Relaxed structures from a DFT study of the P vacancy at the In core of the 30° Shockley partial in InP (F-43m)

They can include metastable forms and reference structures, such as a clean host or a free molecule. Learned potentials proposed many of the starting structures, and made any amorphous part.

The defect in the dipole's cell (In288P287, charge +1), relaxed in r2SCAN:
575
Lattice="22.3452 -20.4671 0.9988 21.172 20.4671 -0.9253 0 0 16.707" pbc="T T T"
P 13.009 9.788 -0.397
In 29.911 10.652 -0.353
In 27.554 7.229 -0.262
P 27.517 9.783 -0.261
In 15.439 10.629 -0.271
P 17.899 6.391 -0.222
P 25.149 6.382 -0.194
In 20.317 7.231 -0.189
P 20.287 9.786 -0.206
In 22.701 10.632 -0.205
P 15.47 13.192 -0.249
P 22.701 13.188 -0.167
In 17.895 14.045 -0.174
In 25.108 14.039 -0.204
P 22.822 2.971 -0.101
In 17.973 3.839 -0.15
In 25.223 3.83 -0.136
P 17.962 16.603 -0.087
P 25.13 16.594 -0.12
In 20.387 17.471 -0.064
In 15.867 0.444 0.04
In 22.973 0.419 0.039
P 13.529 -0.477 0.142
P 28.076 -0.354 0.095
In 30.608 0.512 0.14
P 18.311 -3.825 0.211
P 25.632 -3.805 0.221
In 20.718 -2.977 0.18
In 28.043 -2.905 0.235
In 13.555 -3.032 0.294
P 30.532 -7.221 0.405
P 32.985 -3.704 0.377
In 11.182 -6.562 0.479
In 32.953 -6.331 0.496
P 11.232 -4.047 0.492
P 8.741 -7.275 0.613
In 6.348 -3.005 0.734
In 35.44 -2.876 0.842
P 6.388 -0.441 0.87
In 4.052 0.469 0.989
P 42.937 -0.437 1.091
P 35.383 -0.339 1.218
In 40.54 0.424 1.151
P 4.403 3.004 1.241
In 6.856 3.831 1.304
P 6.92 6.389 1.423
In 35.896 3.854 1.492
P 35.951 6.414 1.54
P 9.976 -0.634 1.63
In 9.359 7.199 1.623
P 11.895 2.921 1.72
P 33.492 3.045 1.674
In 31.145 7.308 1.683
P 31.132 9.849 1.722
In 11.798 10.661 1.673
In 14.306 3.824 1.849
In 28.818 3.838 1.828
P 14.247 6.382 1.77
P 28.767 6.396 1.824
P 16.656 9.788 1.828
In 26.314 10.632 1.834
P 21.528 6.381 1.908
In 16.672 7.229 1.857
In 23.938 7.229 1.893
P 23.906 9.784 1.882
In 19.077 10.635 1.882
P 19.094 13.193 1.917
P 26.308 13.187 1.871
In 21.509 14.047 1.931
In 26.632 0.434 2.047
In 32.932 0.513 2.02
P 19.19 2.979 1.96
P 26.43 2.98 1.961
In 21.601 3.827 1.973
P 21.565 16.605 2.021
In 23.977 17.471 1.994
P 24.23 -0.429 2.122
In 12.247 0.41 2.144
In 19.362 0.43 2.141
In 21.932 -16.615 2.239
P 16.96 -0.423 2.19
P 19.525 -17.483 2.281
P 22.004 -14.056 2.329
In 24.42 -13.204 2.339
In 22.004 -6.387 2.344
P 21.951 -3.83 2.272
In 17.111 -2.977 2.302
In 24.362 -2.981 2.28
In 17.185 -13.204 2.385
P 17.2 -10.646 2.419
P 24.452 -10.64 2.374
In 19.609 -9.795 2.372
In 26.874 -9.797 2.424
P 19.593 -7.236 2.359
P 26.873 -7.225 2.398
In 14.759 -6.4 2.445
P 14.717 -3.843 2.409
P 29.268 -3.785 2.391
In 29.296 -6.395 2.479
In 31.757 -3.336 2.524
In 9.966 -3.1 2.475
P 31.728 -10.689 2.571
In 12.38 -9.811 2.557
P 12.362 -7.262 2.604
P 34.164 -7.222 2.615
In 7.536 -6.432 2.712
In 36.603 -6.399 2.823
P 7.562 -3.881 2.773
In 7.821 0.43 2.8
P 36.661 -3.836 2.898
In 39.107 -2.995 3.003
P 2.96 -0.436 3.095
P 39.266 -0.439 3.191
In 0.568 0.436 3.151
In 36.855 0.398 3.232
P 8.134 2.93 3.377
P 37.089 2.96 3.539
In 34.776 7.273 3.644
In 10.593 3.721 3.748
P 10.585 6.307 3.734
In 32.4 4.009 3.757
P 32.342 6.525 3.773
In 13.003 7.207 3.841
P 13.008 9.783 3.782
In 29.927 10.664 3.826
P 30.032 3.009 3.943
In 27.553 7.245 3.909
P 27.526 9.798 3.914
In 15.434 10.638 3.906
P 15.456 13.205 3.926
P 15.532 2.971 3.976
In 17.958 3.819 4.034
In 25.215 3.831 4.04
P 17.891 6.376 3.957
P 25.152 6.385 3.981
In 20.31 7.225 3.991
P 20.288 9.783 3.971
In 22.703 10.636 3.974
P 22.716 13.196 4.01
In 17.883 14.049 4.004
In 25.126 14.055 3.974
P 22.819 2.974 4.07
P 17.939 16.608 4.099
P 25.19 16.617 4.055
In 20.362 17.47 4.115
P 27.746 -0.47 4.205
P 20.604 -0.434 4.214
In 15.67 0.426 4.241
In 22.997 0.426 4.193
P 23.122 -17.474 4.326
In 25.544 -16.614 4.336
In 18.311 -16.626 4.372
P 25.623 -14.056 4.432
In 20.79 -13.208 4.422
P 23.214 -7.24 4.441
In 18.384 -6.393 4.449
P 18.33 -3.838 4.383
P 25.581 -3.842 4.392
In 20.731 -2.986 4.352
P 13.229 -0.433 4.37
P 18.38 -14.065 4.46
In 28.048 -13.216 4.503
P 28.087 -10.651 4.524
P 20.812 -10.648 4.459
In 16.005 -9.798 4.518
In 23.226 -9.8 4.459
P 15.981 -7.246 4.515
In 25.631 -6.402 4.479
In 13.482 -2.985 4.476
In 28 -3.013 4.483
In 30.012 0.54 4.489
P 13.604 -10.653 4.611
In 30.515 -9.818 4.641
P 30.531 -7.237 4.591
In 11.118 -6.355 4.667
In 32.968 -6.405 4.714
P 11.062 -3.764 4.686
P 33.031 -3.802 4.675
P 8.736 -7.251 4.792
In 6.435 -2.997 4.903
In 33.431 0.592 4.905
In 35.507 -2.962 5.006
P 6.731 -0.437 4.995
In 4.283 0.428 5.13
P 42.833 -0.435 5.268
In 40.431 0.429 5.325
P 35.707 -0.436 5.364
P 4.44 2.982 5.407
In 6.88 3.812 5.462
In 35.924 3.875 5.635
P 6.929 6.376 5.586
P 35.96 6.426 5.72
P 33.542 3.023 5.78
In 9.362 7.195 5.792
P 11.845 2.886 5.929
In 31.148 7.297 5.891
P 31.131 9.838 5.903
In 11.801 10.643 5.861
In 14.278 3.793 6.04
In 28.794 3.854 6.046
P 14.233 6.358 5.953
P 28.759 6.402 5.994
In 16.66 7.216 6.033
P 16.651 9.779 6.001
In 26.311 10.626 6.012
P 19.196 2.976 6.135
P 26.414 2.967 6.134
P 21.53 6.377 6.084
In 23.939 7.225 6.07
P 23.904 9.78 6.059
In 19.073 10.63 6.056
P 19.093 13.19 6.086
P 26.3 13.179 6.054
In 21.509 14.048 6.101
In 21.606 3.823 6.153
P 21.569 16.607 6.184
In 23.98 17.48 6.151
P 24.154 -0.451 6.314
P 16.981 -0.435 6.287
P 31.481 -0.413 6.308
In 19.377 0.426 6.277
In 26.533 0.418 6.307
In 21.908 -16.619 6.417
P 19.495 -17.483 6.454
P 21.989 -14.061 6.505
In 24.405 -13.207 6.517
P 19.583 -7.24 6.543
In 21.993 -6.398 6.527
P 14.717 -3.856 6.534
P 21.932 -3.842 6.457
In 17.109 -2.988 6.458
In 24.342 -3.001 6.469
In 17.193 -13.199 6.561
P 17.198 -10.643 6.603
P 24.439 -10.648 6.55
In 19.606 -9.797 6.554
In 26.861 -9.812 6.606
P 26.859 -7.25 6.576
In 14.763 -6.411 6.602
P 29.244 -3.85 6.581
In 12.111 0.402 6.568
P 31.728 -10.695 6.747
In 12.378 -9.823 6.693
P 12.364 -7.275 6.693
In 29.282 -6.417 6.666
In 31.647 -2.957 6.651
P 34.177 -7.249 6.824
In 7.53 -6.447 6.902
In 9.931 -3.099 6.916
In 36.606 -6.4 7.017
P 7.531 -3.9 6.995
P 36.649 -3.838 7.125
In 39.089 -2.985 7.197
P 2.982 -0.423 7.178
In 7.68 0.445 7.228
In 0.581 0.436 7.255
P 39.232 -0.427 7.414
In 36.827 0.47 7.519
P 8.089 2.965 7.58
P 9.935 -0.625 7.742
P 37.07 3.013 7.727
In 34.76 7.275 7.823
In 10.56 3.739 7.945
In 32.369 3.858 7.898
P 10.575 6.319 7.914
P 32.359 6.42 7.934
In 12.999 7.205 8.022
P 13.011 9.778 7.967
In 29.914 10.643 8.005
P 29.992 2.991 8.125
P 17.899 6.388 8.133
In 27.549 7.224 8.099
P 20.286 9.784 8.149
P 27.517 9.778 8.091
In 15.438 10.63 8.083
P 15.468 13.194 8.106
P 15.562 2.975 8.151
In 17.976 3.835 8.208
In 25.219 3.819 8.233
P 25.146 6.372 8.16
In 20.318 7.228 8.168
In 22.699 10.631 8.151
P 22.698 13.188 8.187
In 17.893 14.047 8.178
In 25.105 14.04 8.151
P 25.128 16.595 8.234
In 30.149 0.452 8.327
P 22.817 2.965 8.254
P 17.961 16.605 8.267
In 20.385 17.474 8.288
P 20.549 -0.434 8.405
P 27.769 -0.448 8.38
In 15.874 0.441 8.398
In 22.951 0.414 8.4
P 23.126 -17.476 8.489
In 25.551 -16.619 8.493
In 20.708 -2.986 8.533
P 13.532 -0.479 8.498
In 18.309 -16.62 8.557
P 18.381 -14.061 8.64
P 25.624 -14.061 8.597
In 20.79 -13.209 8.602
P 20.813 -10.651 8.637
In 23.225 -9.804 8.639
P 23.212 -7.246 8.619
In 18.366 -6.391 8.629
P 18.302 -3.833 8.563
P 25.57 -3.849 8.573
In 13.556 -3.035 8.648
In 27.981 -2.992 8.634
In 28.054 -13.231 8.67
P 28.088 -10.665 8.699
In 15.985 -9.797 8.697
P 15.958 -7.24 8.697
In 25.627 -6.406 8.653
P 13.574 -10.635 8.789
In 30.515 -9.821 8.819
P 30.529 -7.245 8.769
In 11.182 -6.566 8.834
P 11.233 -4.05 8.846
P 32.977 -3.759 8.764
In 32.946 -6.341 8.868
P 8.742 -7.283 8.968
In 6.346 -3.004 9.088
In 35.421 -2.922 9.202
P 6.384 -0.44 9.222
In 4.045 0.468 9.339
P 42.925 -0.433 9.43
In 40.524 0.428 9.477
P 35.603 -0.389 9.592
P 4.399 3.002 9.595
In 6.853 3.829 9.658
In 35.916 3.891 9.85
P 6.917 6.386 9.778
P 35.966 6.44 9.897
P 9.975 -0.635 9.985
P 33.512 3.126 10.014
In 9.357 7.196 9.978
In 31.159 7.272 10.034
In 11.794 10.663 10.033
P 11.895 2.921 10.075
P 14.247 6.381 10.129
P 31.138 9.821 10.07
In 14.307 3.823 10.206
In 28.829 3.835 10.246
P 28.768 6.39 10.176
In 16.672 7.229 10.211
P 16.655 9.789 10.183
P 23.907 9.779 10.235
In 19.076 10.636 10.235
In 26.314 10.63 10.188
P 26.307 13.186 10.223
P 19.196 2.975 10.318
P 26.435 2.968 10.321
In 21.608 3.82 10.338
P 21.531 6.375 10.263
In 23.942 7.222 10.253
P 19.091 13.195 10.271
In 21.506 14.05 10.285
In 23.973 17.473 10.348
P 31.272 -0.46 10.4
P 21.561 16.608 10.375
P 16.97 -0.424 10.549
P 24.184 -0.444 10.491
In 12.247 0.409 10.499
In 19.376 0.427 10.511
In 26.576 0.418 10.473
P 19.51 -17.482 10.627
In 21.92 -16.622 10.589
P 21.931 -3.839 10.628
In 24.34 -2.995 10.645
P 21.997 -14.064 10.681
In 17.198 -13.192 10.74
In 24.413 -13.216 10.692
P 24.44 -10.656 10.728
In 19.609 -9.794 10.727
P 19.585 -7.238 10.713
In 21.995 -6.394 10.7
P 29.234 -3.849 10.737
In 17.113 -2.979 10.659
In 33.519 0.671 10.686
P 17.201 -10.638 10.774
In 26.86 -9.816 10.778
P 26.854 -7.256 10.751
In 14.759 -6.403 10.799
In 29.272 -6.408 10.832
P 14.719 -3.846 10.763
In 9.966 -3.101 10.828
In 31.651 -2.961 10.785
P 31.727 -10.694 10.928
In 12.38 -9.82 10.911
P 12.363 -7.269 10.957
P 34.165 -7.227 10.977
In 7.536 -6.434 11.064
P 7.561 -3.882 11.125
In 36.6 -6.401 11.183
In 7.818 0.43 11.154
P 36.656 -3.842 11.267
In 39.103 -3.005 11.362
P 2.95 -0.433 11.446
In 0.555 0.437 11.499
P 39.364 -0.458 11.566
In 36.981 0.385 11.657
P 8.133 2.93 11.731
P 37.088 2.965 11.901
In 34.779 7.274 12.006
In 10.592 3.722 12.102
In 32.39 3.988 12.147
P 10.584 6.308 12.089
P 32.351 6.516 12.134
P 13.006 9.788 12.141
In 13.001 7.211 12.197
In 29.933 10.657 12.17
P 15.534 2.97 12.33
P 30.045 2.976 12.313
P 17.892 6.376 12.31
P 25.162 6.377 12.337
In 20.312 7.225 12.344
In 27.563 7.244 12.268
P 20.289 9.783 12.323
P 27.53 9.798 12.265
In 15.433 10.638 12.262
In 22.703 10.637 12.326
P 15.454 13.203 12.286
In 25.126 14.055 12.326
P 22.834 2.97 12.434
In 17.96 3.818 12.388
In 25.235 3.82 12.41
P 22.716 13.196 12.361
In 17.881 14.046 12.362
P 25.189 16.617 12.407
In 30.136 0.406 12.526
P 17.937 16.603 12.46
In 20.359 17.469 12.473
P 20.627 -0.429 12.589
P 27.756 -0.449 12.593
In 15.673 0.425 12.596
In 23.033 0.422 12.598
P 23.115 -17.474 12.678
In 18.309 -16.626 12.731
In 25.539 -16.615 12.688
P 18.334 -3.834 12.741
P 25.569 -3.846 12.749
In 20.736 -2.982 12.716
P 13.231 -0.434 12.724
P 18.387 -14.064 12.815
P 25.621 -14.057 12.786
In 20.794 -13.208 12.776
P 20.813 -10.648 12.814
In 23.226 -9.801 12.812
P 23.211 -7.242 12.795
In 18.387 -6.389 12.806
In 25.627 -6.402 12.826
In 13.483 -2.985 12.829
In 27.983 -2.992 12.791
In 28.047 -13.214 12.857
P 28.088 -10.65 12.878
In 16.007 -9.794 12.875
P 15.984 -7.242 12.871
P 30.533 -7.23 12.937
P 32.991 -3.736 12.925
P 13.608 -10.651 12.967
In 30.515 -9.805 12.993
In 11.12 -6.357 13.018
In 32.948 -6.318 13.028
P 11.064 -3.765 13.039
P 8.738 -7.256 13.14
In 6.433 -2.996 13.255
P 6.726 -0.436 13.347
In 35.46 -2.966 13.366
In 4.278 0.429 13.482
In 33.608 0.654 13.483
P 42.856 -0.438 13.638
In 40.461 0.43 13.717
P 35.853 -0.472 13.791
P 4.438 2.984 13.76
In 6.879 3.815 13.815
P 6.93 6.38 13.941
In 35.945 3.896 14.014
P 35.983 6.446 14.08
In 9.362 7.203 14.146
P 33.561 3.11 14.214
In 31.145 7.31 14.236
In 11.794 10.672 14.208
P 11.844 2.887 14.281
P 14.233 6.36 14.306
P 28.767 6.403 14.35
P 31.134 9.851 14.255
In 14.277 3.794 14.392
In 28.838 3.846 14.382
P 21.533 6.38 14.436
In 16.661 7.217 14.385
In 23.943 7.226 14.42
P 16.652 9.778 14.354
P 23.906 9.781 14.41
In 19.074 10.629 14.409
In 26.314 10.626 14.363
P 19.095 13.188 14.442
P 26.302 13.18 14.405
P 19.2 2.978 14.489
P 26.45 2.973 14.504
In 21.61 3.826 14.506
In 21.511 14.047 14.455
P 21.571 16.605 14.538
In 23.982 17.48 14.505
P 16.985 -0.432 14.643
P 31.508 -0.345 14.583
In 19.381 0.429 14.636
P 24.262 -0.42 14.711
In 26.689 0.43 14.733
P 19.498 -17.479 14.814
In 21.911 -16.616 14.773
P 21.955 -3.824 14.817
In 17.112 -2.984 14.814
In 24.367 -2.974 14.829
P 21.994 -14.057 14.861
In 17.211 -13.184 14.917
In 24.409 -13.2 14.872
P 24.445 -10.64 14.904
In 19.618 -9.785 14.908
P 19.596 -7.228 14.899
P 26.87 -7.234 14.924
In 22.007 -6.382 14.882
P 14.72 -3.852 14.889
P 29.264 -3.816 14.897
In 31.659 -2.868 14.914
In 12.108 0.403 14.919
P 17.211 -10.629 14.959
In 12.382 -9.816 15.046
In 26.867 -9.798 14.956
P 12.367 -7.269 15.047
In 14.766 -6.406 14.957
In 29.29 -6.379 14.999
P 31.728 -10.685 15.101
P 34.165 -7.211 15.144
In 7.531 -6.448 15.25
P 7.531 -3.901 15.345
In 9.931 -3.099 15.268
In 36.602 -6.395 15.376
P 36.638 -3.837 15.479
P 2.991 -0.424 15.538
In 39.081 -2.986 15.553
In 0.593 0.438 15.623
In 7.678 0.446 15.58
P 39.261 -0.434 15.809
P 8.089 2.966 15.932
In 36.849 0.442 15.951
P 9.933 -0.625 16.093
P 37.087 2.997 16.097
In 34.776 7.3 16.177
In 10.561 3.741 16.298
In 32.372 3.956 16.312
P 10.576 6.321 16.266
P 32.366 6.495 16.301
In 12.998 7.212 16.371
P 15.561 2.977 16.502
P 30.03 3.008 16.467
P 23.131 -17.473 16.845
In 25.555 -16.614 16.848
P 20.566 -0.425 16.759
In 18.318 -16.62 16.923
P 18.389 -14.059 16.997
P 25.629 -14.054 16.952
In 20.797 -13.201 16.958
In 28.058 -13.222 17.024
P 20.826 -10.64 16.992
In 23.239 -9.786 16.991
P 23.238 -7.223 16.973
In 18.374 -6.382 16.983
In 25.656 -6.369 16.998
P 28.092 -10.652 17.051
P 13.584 -10.614 17.144
In 15.995 -9.785 17.051
P 15.966 -7.229 17.051
In 30.518 -9.806 17.17
